Calculated properties

- OsAgAc2O8 in No. 2: r²SCAN electrons per atom (filled shells, Os 5d) 4.7, band centre from the Fermi level (filled shells, Os 5d) -6.47 eV, electrons per atom (filled shells, O 2p) 4.7, band centre from the Fermi level (filled shells, O 2p) -3.21 eV